Computed values

When the reaction MoCp2* + H* → Mo(Cp)* + CpH* on Mo/Si-terminated tetragonal MoSi2(110) is calculated with harmonic transition-state theory on r²SCAN+rVV10//rev-vdW-DF2 (remark: the same calculation in rev-vdW-DF2 missed its lab check on barriers; the saddle is only one stage's, and another may be higher; DFT didn't follow the whole path), the log10 of the forward rate coefficient in s⁻¹ per surface site at 200 °C, for unit coverages of the reactants is -2.4, the log10 of the forward rate coefficient in s⁻¹ per surface site at 300 °C, for unit coverages of the reactants is 0.3, the log10 of the forward rate coefficient in s⁻¹ per surface site at 400 °C, for unit coverages of the reactants is 2.2 and the log10 k<sub>b</sub> (s⁻¹ per site, unit coverages) at 300 °C is -1.4.